* aqueous [WF4(OH)(H2O)], octahedral, doublet: ωB97M-V/SMD//B3LYP-D4 with no outer waters lowest Wiberg index of any tungsten–fluorine bond 0.62, highest tungsten–fluorine Wiberg bond order 0.69, W-OH bond order (Wiberg) 1.18, WBI(W–OH₂) 0.37